Computed values

Formula, Symmetry, System, Method, Remark, Result
MgTe, Cmc2₁, "As-for-Te substitution, under +1.5% of biaxial strain in the (10-10) plane, 1 in 16", DFT-PBE, -, total magnetic moment per cell 0.997 μ_B; highest spin moment of any atom 0.246 μ_B
In₂O₃, Pbca, "Zn-for-In substitution (site 1 of 2), 1 in 16", DFT-PBE, -, total magnetic moment per cell 1 μ_B; highest spin moment of any atom 0.157 μ_B
rhombohedral BaTiO₃, -, "neutral Ba monovacancy, under -1.6% of biaxial strain in the (0001) plane, 35-atom cell", DFT-PBE, -, total magnetic moment per cell 2 μ_B; highest spin moment of any atom 0.114 μ_B
In₃GaN₄, P3m1, "neutral N monovacancy (site 2 of 4), 32-atom cell", DFT-r2SCAN, doubtful, total magnetic moment per cell 0.207 μ_B; highest spin moment of any atom 0.017 μ_B
MnSe₂O₆, P2₁/c, "Sb-for-Se substitution, 25% Sb", DFT-r2SCAN, doubtful, total magnetic moment per cell 4.999 μ_B
alpha-Si3N4, P31c, "neutral N vacancy (site 4 of 4), 28-atom cell", DFT (LDA), -, total magnetic moment per cell 1 μ_B; highest spin moment of any atom 0.051 μ_B
Sn₄GeSeTe₄, Cm, "neutral antisite Ge on the Te sublattice (site 3 of 4), 30-atom cell", DFT-PBE, doubtful, total magnetic moment per cell 0.233 μ_B; highest spin moment of any atom 0.037 μ_B
Bi₂O₂S, I4/mmm, "N-for-O substitution, 1 in 10", DFT-PBEsol, -, total magnetic moment per cell 0.999 μ_B; highest spin moment of any atom 0.127 μ_B
WTe₂, -, "Bi-for-W substitution in a sheet, under -0.75% of biaxial strain in its plane, 14.3% Bi", DFT-PBE, "doubtful: the moment doesn't fit the electron count, so bands are partly filled on this k-mesh", total magnetic moment per cell 0.555 μ_B; highest spin moment of any atom 0.029 μ_B
LiAgCl2, R-3m, "neutral Cl vacancy, 28-atom cell", PW91, -, total magnetic moment per cell 0.928 μ_B; highest spin moment of any atom 0.176 μ_B
Bi2Sb2SeSTe4, -, "neutral Te vacancy (site 2 of 4) in a sheet, 20-atom cell", DFT-PBE, doubtful, total magnetic moment per cell 0.214 μ_B; highest spin moment of any atom 0.035 μ_B
Ga₃AlPSb₃, Cm, "Ge-for-Ga substitution (next to 2 P and 2 Sb), 8.33% Ge", DFT-PBE, doubtful, total magnetic moment per cell 0.122 μ_B; highest spin moment of any atom 0.013 μ_B
Mg₅ZnS₆, Cmmm, "neutral Mg monovacancy (site 3 of 3), 24-atom cell", rSCAN, "doubtful: the moment doesn't fit the electron count, so bands are partly filled on this k-mesh", total magnetic moment per cell 1.407 μ_B; highest spin moment of any atom 0.129 μ_B
CdBiS2Br, C2/m, "As substituting for S (4-fold site), 1 in 12", DFT-PBE, doubtful, total magnetic moment per cell 0.108 μ_B; highest spin moment of any atom 0.032 μ_B
H₆AlO₄Cl, C2/c, "neutral interstitial Cu, 48-atom cell", DFT-PBE, -, total magnetic moment per cell 1 μ_B; highest spin moment of any atom 0.742 μ_B
SnSi₂CGe₂, P3m1, "B-for-Si substitution (next to 1 C), under -2% of biaxial strain in the (0001) plane (on the ordered crystal's own axes), 25% B", r2SCAN0, doubtful, total magnetic moment per cell 0.124 μ_B; highest spin moment of any atom 0.045 μ_B
GeSi₅N₈, Pm, "S-for-N substitution (site 3 of 8), 1 in 16", DFT-PBE, -, total magnetic moment per cell 1 μ_B; highest spin moment of any atom 0.046 μ_B
Ba₂MnMoO₆, Fm3̄m, "N-for-O substitution, 16.7% N", SCAN, -, total magnetic moment per cell 4 μ_B; highest spin moment of any atom 3.523 μ_B
Ge3Si3N8, Pm, "neutral N vacancy (site 6 of 8), 28-atom cell", rVV10, doubtful, total magnetic moment per cell 0.167 μ_B; highest spin moment of any atom 0.039 μ_B
tetradymite-type Sb₂SeTe₂, -, "Ti-for-Sb substitution, 12.5% Ti", DFT (LDA), "doubtful: the moment doesn't fit the electron count, so bands are partly filled on this k-mesh", total magnetic moment per cell 0.837 μ_B; highest spin moment of any atom 0.763 μ_B
In₆GaP₂As₅, Cm, "neutral native As interstitial, 42-atom cell", DFT-PBEsol, doubtful, total magnetic moment per cell 0.334 μ_B; highest spin moment of any atom 0.087 μ_B
WMoSe₂Te₂, P3m1, "Bi-for-Se substitution (site 1 of 4), 1 in 16", rVV10, "doubtful: the moment doesn't fit the electron count, so bands are partly filled on this k-mesh", total magnetic moment per cell 0.664 μ_B; highest spin moment of any atom 0.122 μ_B
Cd₃SeTe₂, P3m1, "neutral Cd monovacancy (next to 3 Se and 1 Te), 24-atom cell", r2SCAN+rVV10, "doubtful: the moment doesn't fit the electron count, so bands are partly filled on this k-mesh", total magnetic moment per cell 0.968 μ_B; highest spin moment of any atom 0.104 μ_B
GeSi₂N₄, P2₁/m, "C-for-N substitution (site 2 of 4), 12.5% C", DFT-PBEsol, -, total magnetic moment per cell 0.991 μ_B; highest spin moment of any atom 0.529 μ_B
AlGa₃P₄, P4̄3m, "neutral P monovacancy, 32-atom cell", DFT-PBEsol, doubtful, total magnetic moment per cell 0.329 μ_B; highest spin moment of any atom 0.030 μ_B
B1 LiCl, -, "neutral Cl monovacancy, 32-atom cell", DFT-PBEsol, -, total magnetic moment per cell 1 μ_B; highest spin moment of any atom 0.015 μ_B
ThSiO₄, I4₁/amd, "neutral Th monovacancy, 36-atom cell", r2SCAN+D4, -, total magnetic moment per cell 4 μ_B; highest spin moment of any atom 0.397 μ_B
K₂PtC₂, P3̄m1, "B-for-C substitution, 8.33% B", RPBE, doubtful, total magnetic moment per cell 1 μ_B; highest spin moment of any atom 0.261 μ_B
GeSiO₄, C222₁, "In-for-Si substitution, 1 in 4", DFT-PBEsol, -, total magnetic moment per cell 1 μ_B; highest spin moment of any atom 0.156 μ_B
Sc₃InN₄, R3̄m, "C-for-N substitution (next to 3 In and 3 Sc), 25% C", DFT-r2SCAN, "doubtful: the moment doesn't fit the electron count, so bands are partly filled on this k-mesh", total magnetic moment per cell 0.784 μ_B; highest spin moment of any atom 0.367 μ_B
stishovite (SiO₂), P4₂/mnm, "N-for-O substitution, 6.25% N", DFT (LDA), -, total magnetic moment per cell 1 μ_B; highest spin moment of any atom 0.709 μ_B
InGaAlP₃, P3m1, "Si-for-Al substitution (site 1 of 2), 1 in 6", DFT-PBEsol, doubtful, total magnetic moment per cell 0.375 μ_B; highest spin moment of any atom 0.048 μ_B